First-principles data

At the PBEsol on r2SCAN+rVV10 geometries level, a shorted capacitor of monoclinic (P21/c) HfO2 (001) between RuAl(110) electrodes (8 cation planes thick, clamped to the polar phase's lattice, twofold axis a along the polar phase's long axis, CsCl-type RuAl strained to fit the film, abrupt single-domain model) (remark: not checked against measurements) shows an out-of-plane electric field in the film (magnitude) of 0.3 MV/cm.